Computed values

rhombohedral copper zinc iron oxide (CuZnFe4O8) in R3m by r²SCAN+U -> d(log moment)/d(log volume) 0.08, bulk modulus 188 GPa
tetragonal Na10O3Cl4 in I4/mmm by r2SCAN meta-GGA -> average Bader volume of Na 9.6 Å3, average Bader volume of O 21.1 Å3, average Bader volume of Cl 39.2 Å3
cubic Er-Mg compound ErMg in Pm-3m by r2SCAN meta-GGA -> real part of the dielectric constant at a wavelength of 633 nm -3.3, ε2 at 633 nm 17
tetragonal Ta-V-Ir compound TaVIr2 in P4/mmm by r2SCAN meta-GGA -> average Bader volume of Ta 13.0 Å3, average Bader volume of V 8.8 Å3, average Bader volume of Ir 18.6 Å3
orthorhombic CsBrF4 in Immm by r2SCAN meta-GGA -> calculated smallest direct gap 3.86 eV
orthorhombic Ta-Nb-Au compound TaNbAu4 in Cmmm by r2SCAN meta-GGA -> main component Vzz of the EFG tensor at Ta 13.3 ×10²¹ V/m², EFG asymmetry (Ta) 0.04, magnitude of CQ(Ta) 1016 MHz, maximum tantalum nuclear quadrupole resonance (NQR) frequency 218 MHz, main component Vzz of the EFG tensor at Nb 5.64 ×10²¹ V/m², EFG asymmetry (Nb) 0.04
MnCrVO4 in Imma by r²SCAN+U -> ρ 4.81 g/cc
monoclinic thallium zinc rhodium fluoride (Tl2Zn3RhF12) in C2/m by r2SCAN meta-GGA -> conduction-band effective mass 16.00 m_0
monoclinic cesium cerium silver selenide (Cs2CeAg2Se4) in C2/m by r²SCAN+rVV10 -> distance between the nearest silver and selenium atoms 2.64 Å, distance between the nearest cerium and selenium atoms 2.87 Å, distance between the nearest cesium and selenium atoms 3.59 Å
tetragonal calcium lanthanum iridium silicide (CaLaIr4Si4) in P4/mmm by r2SCAN meta-GGA -> B0 153 GPa
trigonal lithium barium vanadium chloride (LiBaVCl6) in P312 by r²SCAN+U+rVV10 -> local magnetic moment on V 1.76 Bohr magnetons
hexagonal Ce-Pd-Zn compound CePd2Zn3 in P6/mmm by r2SCAN meta-GGA -> imaginary part of the interband dielectric function at 0.5 eV 74, imaginary part of the interband dielectric function at 0.75 eV 36, imaginary part of the interband dielectric function at 1 eV 27, imaginary part of the interband dielectric function at 1.25 eV 20, imaginary part of the interband dielectric function at 1.5 eV 16, imaginary part of the interband dielectric function at 2 eV 11
cubic thallium bismuth protactinium oxide (Tl4BiPa3O12) in Im-3m by r2SCAN meta-GGA -> conduction-band effective mass 0.73 m_0
tetragonal Mg-Pt-Al compound Mg3Pt12Al in P4/mmm by r2SCAN meta-GGA (remark: metallic, and in good metals electrons carry most of the heat) -> bulk-to-shear modulus ratio 2.43, longitudinal sound velocity vL 4.45 km/s, vt 2.30 km/s, vm 2.57 km/s, Debye temperature 310 K, κL,min 0.83 W/(m K)
rhombohedral Ba-Mg-Au-Sn compound BaMgAu4Sn2 in R-3m by r2SCAN meta-GGA -> calculated band gap with SOC 0.00 eV
Mn2C in P-31m by r2SCAN meta-GGA -> R(450 nm) 46 %, R(550 nm) 47 %, R(633 nm) 53 %, R(650 nm) 54 %
monoclinic thallium lanthanum yttrium sulfide (Tl2LaYS4) in P2/m by r²SCAN+rVV10 shifted to the HSE06 gap -> n(0) 2.56, high-frequency dielectric constant ε∞ 6.53, refractive index n (λ = 589 nm) 2.74, Δn (long-wavelength limit) 0.048, birefringence value (Δn) at λ = 589 nm 0.063, photon energy hν at the 1 per micron onset of direct absorption 3.18 eV
monoclinic potassium strontium manganese chloride (K2SrMnCl6) in P21/c by r²SCAN+U+rVV10 -> cell volume per atom 27 Å3/atom
(NO2)IrF6 in Cmmm by r²SCAN+rVV10 -> distance between the nearest nitrogen and oxygen atoms 1.12 Å, distance between the nearest iridium and fluorine atoms 1.85 Å
rhombohedral Mn2Ti3Sb(PO4)6 in R3 by r²SCAN+U -> total spin moment (SOC included) 1.00 μB per formula unit
cubic americium hafnium oxide (Am2Hf2O7) in Fd-3m by HSE06 hybrid DFT -> calculated bandgap energy 3.0 eV
tetragonal Ba-In-Ga-Al compound Ba2In3GaAl4 in P-4m2 by r2SCAN meta-GGA -> average partial charge on barium by Bader partitioning 1.22 e, average partial charge on indium by Bader partitioning -1.06 e, average partial charge on gallium by Bader partitioning -0.81 e, average partial charge on aluminum by Bader partitioning 0.39 e
Ca8P5Br in I-4 by r2SCAN meta-GGA -> C11 98.5 GPa, C12 21.5 GPa, C13 20.8 GPa, C33 105 GPa, C44 26.9 GPa, C66 22.8 GPa
black ZnP2 by r2SCAN meta-GGA -> C11 131 GPa, C12 56.0 GPa, C13 47.0 GPa, C22 141 GPa, C23 25.4 GPa, C33 152 GPa
monoclinic strontium yttrium scandium telluride (SrYScTe4) in P2/m by r2SCAN meta-GGA -> r²SCAN bandgap excluding SOC 0.64 eV
orthorhombic palladium gold antimonide (Pd3Au2Sb) in Cmmm by r2SCAN meta-GGA (remark: metallic, and in good metals electrons carry most of the heat) -> bulk-to-shear modulus ratio 7.13, longitudinal sound velocity vL 3.48 km/s, vt 1.20 km/s, vm 1.36 km/s, Debye temperature 158 K, κL,min 0.50 W/(m K)
triclinic thallium tin molybdenum fluoride (TlSn2MoF8) in P-1 by r²SCAN+U -> valence-band hole effective mass at an angle of 15° to the reciprocal axis c* 1.1 m_0, effective hole mass 20° away from the [1−10] direction 2.4 m_0, effective hole mass 12° away from the [110] direction 3.0 m_0
tetragonal Y-Hf-Ir compound Y4HfIr5 in P4/mmm by r2SCAN meta-GGA -> R(450 nm) 33 %, R(550 nm) 50 %, R(633 nm) 59 %, R(650 nm) 60 %
HfTiSi2 in P21/m by r2SCAN meta-GGA -> shortest Si–Si bond length 2.41 Å, distance between the nearest titanium and silicon atoms 2.60 Å, distance between the nearest hafnium and silicon atoms 2.65 Å
triclinic lithium neptunium oxide (LiNp4O12) in P-1 by r2SCAN meta-GGA -> formation energy per atom -3.0 eV per atom
monoclinic rubidium copper chloride (RbCuCl3) in C2/c by r²SCAN+rVV10 -> net magnetization 0.0 Bohr magnetons per atom
Sc4Mg3Zn in P4/mmm by r2SCAN meta-GGA (remark: metallic, and in good metals electrons carry most of the heat) -> bulk-to-shear modulus ratio 1.79, longitudinal sound velocity vL 5.74 km/s, vt 3.25 km/s, vm 3.61 km/s, Debye temperature 384 K, κL,min 0.87 W/(m K)